In-Ga-Zn oxide (amorphous, 3:1:1 metal atomic ratio), In atom (bonded to 6 O; 3.75 Å from the defect) at an O vacancy holding two H (charge 0; as two H on metals; the missing O was bonded to 1 In and 3 Zn; nearest metals Zn at 1.9 Å, Zn at 2.1 Å, In at 2.1 Å, Zn at 2.8 Å and Zn at 3.3 Å) by HSE06 on r²SCAN geometries (remark: such values missed their lab check, which had only other elements; a learned potential made the glass; the sign means little, as η is near 1) => C_Q(¹¹⁵In) 222 MHz
a-In-Zn-O (cation ratio In:Zn = 1:1), In atom (bonded to 6 O; to 5 O without the defect; 3.47 Å from the defect) at interstitial H (charge -1; as H on metal; nearest metals Zn at 1.7 Å, Zn at 1.8 Å, In at 2.2 Å, Zn at 3.3 Å and Zn at 3.3 Å) by LAK on r²SCAN geometries (remark: such values missed their lab check, which had only other elements; a learned potential made the glass; usually not the lowest form at this charge; includes a lasting rearrangement of the glass) => C_Q(¹¹⁵In) 213 MHz
a-InGaZnO4 (low density, 5.24 g/cc), In atom (bonded to 6 O at 2.14 to 2.29 Å), defect-free, melt-quenched sample 6 by HSE06 on r²SCAN geometries (remark: such values missed their lab check, which had only other elements; a learned potential made the glass) => C_Q(¹¹⁵In) 106 MHz
a-In-Ga-O (cation ratio In:Ga = 3:1), In atom (bonded to 5 O; 2.52 Å from the defect) at interstitial H (charge -1; as a hydroxyl; nearest metals In at 2.4 Å, In at 2.5 Å, In at 2.6 Å, Ga at 2.9 Å and In at 2.9 Å) by r2SCAN meta-GGA (remark: such values missed their lab check, which had only other elements; a learned potential made the glass; it may ionize in a larger cell; metals trap two of the electrons, and in HSE06 such forms are almost never as stable as charge +1) => C_Q(¹¹⁵In) -114 MHz, quadrupolar asymmetry 0.75
amorphous In-Ga-Zn oxide (In:Ga:Zn = 2:2:1), In atom (bonded to 5 O at 2.06 to 2.26 Å), defect-free, quenched sample 3 by r2SCAN meta-GGA (remark: such values missed their lab check, which had only other elements; a learned potential made the glass) => C_Q(¹¹⁵In) 282 MHz, quadrupolar asymmetry 0.61
In-Ga-Zn oxide (amorphous, 2:3:1 metal atomic ratio), In atom (bonded to 6 O at 2.04 to 2.33 Å), defect-free, melt-quenched sample 1 by r²SCAN with semicore states (remark: such values missed their lab check, which had only other elements; a learned potential made the glass; the sign means little, as η is near 1) => C_Q(¹¹⁵In) -180 MHz
In-Ga-Zn oxide (amorphous, 3:1:2 metal atomic ratio), In atom (bonded to 5 O; 3.91 Å from the defect) at an O vacancy holding one H (charge +1; as H on metal; the missing O was bonded to 4 In; nearest metals In at 2.1 Å, In at 2.3 Å, In at 2.3 Å, In at 2.5 Å and Ga at 3.5 Å) by r2SCAN meta-GGA (remark: such values missed their lab check, which had only other elements; a learned potential made the glass) => C_Q(¹¹⁵In) -178 MHz, quadrupolar asymmetry 0.69
amorphous In-Zn oxide (In:Zn = 2:1), In atom (bonded to 4 O and 1 H; to 6 O without the defect; 2.12 Å from the defect) at an O vacancy holding one H (charge +1; as H on metal; the missing O was bonded to 3 In; nearest metals In at 1.8 Å, In at 2.1 Å, In at 3.5 Å, In at 3.6 Å and In at 3.6 Å) by LAK on r²SCAN geometries (remark: such values missed their lab check, which had only other elements; a learned potential made the glass; includes a lasting rearrangement of the glass) => C_Q(¹¹⁵In) -212 MHz
In-Ga-Zn oxide (amorphous, 1:3:2 metal atomic ratio), In atom (bonded to 6 O; 3.44 Å from the defect) at interstitial H (charge +1; as a hydroxyl; nearest metals Ga at 2.3 Å, Zn at 2.7 Å, In at 2.7 Å, Ga at 2.9 Å and In at 2.9 Å) by LAK on r²SCAN geometries (remark: such values missed their lab check, which had only other elements; a learned potential made the glass) => C_Q(¹¹⁵In) 123 MHz
In-Ga-Zn oxide (amorphous, 10:1:1 metal atomic ratio), In atom (neighbours O at 2.07, 2.09, 2.12, 2.18 and 2.22 Å; nearest metal Zn at 3.30 Å; 2.28 Å from the defect) at an O vacancy (charge +2; the missing O was bonded to 3 In and 1 Zn; nearest metals Zn at 2.1 Å, In at 2.2 Å, In at 2.3 Å, In at 2.3 Å and Ga at 3.4 Å) by HSE06 on r²SCAN geometries (remark: such values missed their lab check, which had only other elements; a learned potential made the glass) => C_Q(¹¹⁵In) 268 MHz, quadrupolar asymmetry 0.51
amorphous In2O3, In atom (bonded to 6 O; 2.74 Å from the defect) at interstitial H (charge -1; as a hydroxyl; nearest metals In at 2.3 Å, In at 2.6 Å, In at 2.7 Å, In at 2.8 Å and In at 3.0 Å) by HSE06 on r²SCAN geometries (remark: such values missed their lab check, which had only other elements; a learned potential made the glass; it may ionize in a larger cell; metals trap two of the electrons, and in HSE06 such forms are almost never as stable as charge +1; includes a lasting rearrangement of the glass) => C_Q(¹¹⁵In) 339 MHz
amorphous In-Ga-Zn oxide (In:Ga:Zn = 1:2:1), In atom (neighbours O at 2.13, 2.14, 2.18, 2.21, 2.21 and 2.46 Å; nearest metal Zn at 3.22 Å; 2.63 Å from the defect) at interstitial H (charge +1; as a hydroxyl; nearest metals Zn at 2.4 Å, In at 2.6 Å, In at 2.6 Å, Ga at 2.9 Å and Ga at 3.0 Å) by HSE06 on r²SCAN geometries (remark: such values missed their lab check, which had only other elements; a learned potential made the glass) => C_Q(¹¹⁵In) 154 MHz, quadrupolar asymmetry 0.43
In-Ga-Zn oxide (amorphous, 3:2:1 metal atomic ratio), In atom (bonded to 6 O at 2.13 to 2.26 Å), defect-free, melt-quenched sample 2 by HSE06 on r²SCAN geometries (remark: such values missed their lab check, which had only other elements; a learned potential made the glass) => C_Q(¹¹⁵In) -70 MHz
amorphous In-Ga-Zn oxide (In:Ga:Zn = 4:1:1), In atom (bonded to 5 O; 3.27 Å from the defect) at an O vacancy holding two H (charge 0; as two H on metals; the missing O was bonded to 4 In; nearest metals In at 2.2 Å, In at 2.2 Å, In at 2.2 Å, In at 2.3 Å and In at 3.7 Å) by r2SCAN meta-GGA (remark: such values missed their lab check, which had only other elements; a learned potential made the glass; includes a lasting rearrangement of the glass) => C_Q(¹¹⁵In) 223 MHz, quadrupolar asymmetry 0.31
a-In-Zn-O (cation ratio In:Zn = 1:2), In atom (bonded to 6 O at 2.11 to 2.41 Å), defect-free, melt-quenched sample 2 by r2SCAN meta-GGA (remark: such values missed their lab check, which had only other elements; a learned potential made the glass) => C_Q(¹¹⁵In) -218 MHz, quadrupolar asymmetry 0.87
a-In-Ga-O (cation ratio In:Ga = 2:1), In atom (bonded to 6 O at 2.05 to 2.59 Å), defect-free, melt-quenched sample 2 by r²SCAN with semicore states (remark: such values missed their lab check, which had only other elements; a learned potential made the glass) => C_Q(¹¹⁵In) -206 MHz